Simulation summary

With GGA-PBEsol, we obtain for monoclinic Mg$_{2}$CdZnSe$_{2}$S$_{2}$ (Cm, no. 8) ((4,4) superlattice) (remark: doubtful) an electron effective mass of 0.25 electron masses.
With rSCAN, we obtain for Mo2W2S4Se3Te (Pm) (2 + 2 superlattice) an electron effective mass of 0.63 electron masses.
Calculations on HgPbMg2Se4 (P3m1) (2 + 2 superlattice) with RPBE yield an electron effective mass of 0.15 electron masses.
With GGA-PBEsol, we obtain for monoclinic GeSiO$_{4}$ (P2$_{1}$, no. 4) an electron effective mass of 0.57 electron masses.
With DFT-LDA, we obtain for Cu2TaNbO6 (R-3) (1 + 1 superlattice) an electron effective mass of 0.54 electron masses.
Calculations on CdHgZn2Te4 (P3m1) (1 + 1 superlattice) with DFT-LDA yield an electron effective mass of 0.04 electron masses.
Calculations on rhombohedral Al$_{2}$PAs (R3m, no. 160) with DFT-LDA yield an electron effective mass of 0.31 electron masses.
With GGA-PBE, we obtain for rhombohedral NaLiTaNbO$_{6}$ (R3, no. 146) ((1,1) superlattice) (remark: doubtful: the result may have an error that comes from the set-up or the analysis) an electron effective mass of 1.20 electron masses.
Calculations on monoclinic W$_{4}$S$_{4}$Se$_{3}$Te (Pm, no. 6) with rev-vdW-DF2 (remark: doubtful) yield an electron effective mass of 0.53 electron masses.
Calculations on Pb2HfTiN4 (Pmc21) (2 + 2 superlattice) with r²SCAN yield an electron effective mass of 0.51 electron masses.
With GGA-PBEsol, we obtain for trigonal lanthanum yttrium oxide (LaYO$_{3}$) (P3m1, no. 156) ((3,3) superlattice) an electron effective mass of 1.88 electron masses.
With LDA+U, we obtain for 2H delafossite copper gallium oxide an electron effective mass of 0.42 electron masses.